r²SCAN run on Na2HgMnCl6 (space group R3), spins alternating (10-11) planes finished: calculated density = 3.575 g/cm^3, mean nearest-neighbor separation = 2.584 Å
rev-vdW-DF2 run on AlGaS2Se (space group Cmc2_1, orthorhombic), +0.8% biaxial strain parallel to (010) finished: volume per atom = 21.0 Å³/atom
HSE06+D3 run on W2MoSe4Te2 (space group P3m1), +1.5% biaxial strain in the (0001) plane finished: lattice parameter a = 3.384 Å, lattice constant c = 20.77 Å, calculated density = 8.343 g/cm^3, mean nearest-neighbor separation = 2.586 Å, distance from molybdenum to the closest atom in its first coordination shell = 2.679 Å, maximum first-shell Mo–neighbour separation r_max = 2.679 Å
HSE run on Pb2Mg2SSe3 (space group P4mm) finished: lattice parameter a = 4.147 Å, lattice constant c = 11.50 Å, calculated density = 6.144 g/cm^3, mean nearest-neighbor separation = 2.675 Å, distance from selenium to the closest atom in its first coordination shell = 2.627 Å, maximum first-shell Se–neighbour separation r_max = 3.367 Å
r²SCAN run on Mg2Ni10As3P (space group C2), +1.5% biaxial strain in the (010) plane finished: maximum first-shell Ni–neighbour separation r_max = 2.744 Å, (010) out-of-plane strain = -1.650 %
r2SCAN+D3(BJ) run on Ti3S2Se2Te2 (space group P3m1) finished: calculated density = 4.929 g/cm^3, mean nearest-neighbor separation = 2.598 Å, lattice parameter a = 3.490 Å, lattice constant c = 19.83 Å, mean Ti-site bond distance (CN = 6) = 2.600 Å
OFR2 run on Mg3TeSe2 (space group Immm, orthorhombic), +1% biaxial strain parallel to (010) finished: volume per atom = 22.1 Å³/atom
GGA-PBEsol run on Sc3Ti3FeBiSb (space group P-62m) finished: average DOS within approximately ±0.4 eV of the Fermi level = 1.099 states/eV per atom, spin polarization near the Fermi level = 4.77 %, maximum local spin moment = 0.905 μ_B, total-energy difference E − E(ordered P-6) = 0.298 meV/atom